DFT results

Crystal & Space group & Case & Functional & Remark & Isotropic hyperfine coupling constant a_iso of ⁴³Ca [MHz] & Anisotropic ⁴³Ca hyperfine constant b (A∥ = a + 2b) [MHz] \\
\hline
alpha-Al2O3 & R-3c & Ca on Al's site next to Si on Al's site, charge +2, spin 1, about C1 symmetry, nucleus: Ca with 6 O at 2.07 to 2.35 Å, part of the defect, 4.13 Å from the atom with the most spin & hybrid DFT (HSE06) & the isotropic part lacks core polarization & -12.4 & -1.65 \\
wurtzite GaN & P63mc & Ca on Ga's site next to interstitial H, charge +1, spin 1/2, about C1 symmetry, nucleus: Ca with 4 N at 2.20 to 2.28 Å, part of the defect, 2.28 Å from the atom with the most spin & DD-PBE0 on HSE06 geometries & the isotropic part lacks core polarization & -13.6 & -5.22 \\